{"compound": "WSi2", "space_group": "I4/mmm", "system": "interstitial Ru diffusion", "method": "optB86b-vdW on r2SCAN geometries", "remark": "not checked against measurements", "migration barrier within the (001) plane [eV]": 2.78, "migration barrier in all three dimensions [eV]": 3.02}